## Li$_4$SiO$_4$ [I$\bar{4}$, No. 82]
a learned potential, on a structure that the potential relaxed and DFT didn't results
volume of the MLFF-optimized structure without DFT optimization: 10.50 Å3/atom
MLIP formation energy (MLIP-relaxed structure, no DFT relaxation): -2.535 eV per atom
MLIP energy above competing phases (MLIP-relaxed structure, no DFT relaxation): 147 meV/atom
experiment: Li4SiO4 (P21/m): formation enthalpy = -552.5 kcal/mol (298 K, crystalline, from the elements)